Compound & Symmetry & Functional & Remark & Enthalpy of mixing ΔH$_{mix}$ from the Immm end members Ca$_2$SnS$_3$ and Ca$_2$SnSe$_3$ [meV atom⁻¹] \\
\hline
Ca$_2$S$_2$SeSn & #5 & HSE06 hybrid DFT & doubtful: it includes the strain energy of another functional's geometry & 7.909 \\
Ca$_2$SSe$_2$Sn & #44 & r2SCAN+D3(BJ)-ATM & doubtful: it includes the strain energy of another functional's geometry & 7.609 \\